| crystal | symmetry | system | functional | energy of formation [eV] |
|---|---|---|---|---|
| CsRbAgSb | P21/m | neutral Cs monovacancy, 32-atom cell, chemical potentials of the pure elements | DFT (PBEsol) | 1.55 |